When a surface Ni atom (bonded to 4 Si, and to Cl and Ta of the adsorbate; 0.4 Å above the adsorbate-free surface's top heavy atom) beside reacted TaCl5 (split into Cl3Ta (on Ni and Si) and 2 × Cl (on Si)) on bare, unpassivated NiSi(010) (space group No. 62, Pnma setting, b shortest) (coverage 0.89 per nm²) is calculated with r2SCAN ΔSCF on r2SCAN+rVV10 geometries (remark: its lab check passed, but had no case like this; the thin slab distorts; the surface is metastable, as it has a lower form; its calibration, in a metal, may not carry over; other products may be lower), the core-level Ni 2p3/2 binding energy (from the Fermi level, calibrated to one measured line) is 852.96 eV.
We ran r2SCAN ΔSCF on r2SCAN+rVV10 geometries on a surface Ni atom (bonded to 6 Al and 3 Ni, and to C and Ni of the adsorbate; level with the adsorbate-free surface's top heavy atom; one of 2 alike) beside intact adsorbed Ni(CO)4 on bare NiAl (110) substrate (coverage 1.08 per nm²) (remark: its lab check passed, but had no case like this; partly dissociated, with a bond stretched by over 18%; at best metastable, as a reacted form is lower) and found that its core-level Ni 2p3/2 binding energy (from the Fermi level, calibrated to one measured line) is 853.70 eV, its core-level Ni 2p3/2 binding-energy shift (relative to the substrate's own line) is 0.83 eV, its initial-state part of the Ni 2p3/2 shift (relative to the substrate's own line) is 0.76 eV and its final-state (screening) part of the Ni 2p3/2 shift (relative to the substrate's own line) is 0.07 eV.